gas-phase ion-pair formation e⁻ + SnH2(thf) → SnH(thf)⁺ + H⁻ + e⁻, thf: tetrahydrofuran by B2GP-PLYP-D3(BJ)//ωB97X-D3(BJ) (remark: not checked against measurements) => thermodynamic threshold (T = 0 K) 7.82 eV
gas-phase electron-impact dissociative ionization e + AlH(NCO) → AlH⁺ + NCO + 2e by B2GP-PLYP-D3(BJ)//ωB97X-D3(BJ) (remark: not checked against measurements) => thermodynamic threshold (T = 0 K) 12.07 eV
gas-phase dissociative electron attachment e⁻ + Hf(NHMe)(OMe)3 → Hf(NHMe)(OMe)2 + OCH3⁻ by PBE0-D3(BJ)//ωB97X-D3(BJ) (remark: not checked against measurements) => thermodynamic threshold (T = 0 K) 3.51 eV
the gas-phase dissociative electron attachment e⁻ + BF2Cl → BFCl⁻ + F by r2SCAN-D4//ωB97X-D3(BJ) (remark: not checked against measurements) => thermodynamic threshold (T = 0 K) 5.93 eV
gas-phase dissociative ionization e⁻ + AlMe(nPr) → AlMe + nPr⁺ (rearranged) + 2 e⁻ by CCSD(T)//ωB97X-D3(BJ) (remark: not checked against measurements) => thermodynamic threshold (T = 0 K) 8.90 eV
formation of the TiCl(NH2)2⁺/NH2⁻ ion pair in electron collisions with free TiCl(NH2)3 molecules by PBE0-D3(BJ)//ωB97X-D3(BJ) (remark: not checked against measurements) => thermodynamic threshold (T = 0 K) 10.14 eV
gas-phase dissociative electron attachment e⁻ + BCl2(dmae) → BCl2 + dmae⁻, dmae: 2-dimethylaminoethoxo by B2GP-PLYP-D3(BJ)//ωB97X-D3(BJ) (remark: not checked against measurements) => thermodynamic threshold (T = 0 K) 4.59 eV
LaCl2⁻ + SiH3 channel of dissociative attachment to La(SiH3)Cl2 in the gas phase by ωB97M-V//ωB97X-D3(BJ) (remark: not checked against measurements) => thermodynamic threshold (T = 0 K) 1.17 eV